Compound	Symmetry	Method	Remark	Result
GaOY3	Pm-3m	MACE-MPA-0 (machine-learned potential)	-	bulk modulus 80 GPa
AsCdSb	P3m1	DFT (LDA)	doubtful	mean Fermi velocity 8.930 10⁵ m/s